SevenNet-l3i5 (machine-learned potential) run on BiCu2AgF8 (I-4), neutral antisite Ag on the Cu sublattice (AgCu) (site 2 of 2), 24-atom cell, chemical potentials of the pure elements finished: formation energy = 0.9 eV
MACE-MPA-0 (machine-learned potential) run on CoRuVSi3 (R3m), neutral Ru vacancy defect (Va_Ru), 24-atom cell, chemical potentials of the pure elements finished: formation energy = 1.7 eV
HSE06 run on Pd3ZrGe3Si (Pm), neutral Zr vacancy defect (VZr), 32-atom cell, chemical potentials of the pure elements (remark: doubtful: it includes the strain energy of another functional's geometry) finished: formation energy = 2.2 eV
PET-MAD-S 1.6 (machine-learned potential) run on Nb4Ta4CN3 (P3m1), neutral N vacancy defect (VN) (site 2 of 3), 48-atom cell, chemical potentials of the pure elements finished: formation energy = 3.1 eV
r2SCAN+D3(BJ)-ATM run on ordered In0.8Ga0.2N (Imm2), neutral H interstitial (H_i), 30-atom cell, chemical potentials of the pure elements finished: formation energy = 0.7 eV
LAK run on Sn2MoNbS8 (Pmm2), neutral antisite Nb on the Sn sublattice (NbSn) (site 2 of 2), 24-atom cell, chemical potentials of the pure elements (remark: doubtful: it includes the strain energy of another functional's geometry) finished: formation energy = -3.2 eV
HSE06 run on AgNiMg2 (Fm-3m), neutral Ni vacancy defect (VNi), 32-atom cell, chemical potentials of the pure elements (remark: doubtful: it includes the strain energy of another functional's geometry) finished: formation energy = 0.3 eV
r2SCAN run on ScMgS2 (R-3m), neutral Mg vacancy defect (VMg), 28-atom cell, chemical potentials of the pure elements finished: formation energy = -0.4 eV